formula  symmetry  system  functional  result
SnCdS2  R-3m  on the lattice of SnHgS2  r²SCAN  average DOS within approximately ±0.2 eV of the Fermi level 0.206 states/eV per atom; avg. Fermi velocity vF 4.909 10⁵ m/s
Co3Ir3MoTi  P-4m2  -  r2SCAN-L  average DOS within approximately ±0.2 eV of the Fermi level 0.634 states/eV per atom
trinickel silicide  P63/mmc  -  WC  average DOS within approximately ±0.2 eV of the Fermi level 0.600 states/eV per atom
tetragonal molybdenum digermanide  -  uniaxial strain ∥ [100]: -2.4%  rSCAN  average DOS within approximately ±0.2 eV of the Fermi level 0.195 states/eV per atom; avg. Fermi velocity vF 4.086 10⁵ m/s; E_strained − E_unstrained 8.423 meV/atom; applied uniaxial stress (σ > 0 for tension) -7.337 GPa